Computed values

[SbOCl(OH)₄]2- in aqueous media, octahedral, singlet
functional: B3LYP-D4/C-PCM with no outer waters
interatomic distance between bonded antimony and chlorine atoms: 2.609 angstrom
Sb–oxo bond length: 1.907 angstrom
minimum antimony–oxygen bond length to an OH ligand: 2.027 angstrom
greatest antimony–oxygen distance to coordinated OH⁻: 2.054 angstrom